formula  symmetry  functional  result
tetragonal Zn₅Al₂  P4/mbm  DFT-r2SCAN  bulk modulus 76 GPa
monoclinic Ba₃NBr₃  C2/m  r²SCAN+rVV10  electron mass (along a) 0.38 m_e; electron mass (normal to the ab plane) 0.41 m_e; electron mass (along b) 0.43 m_e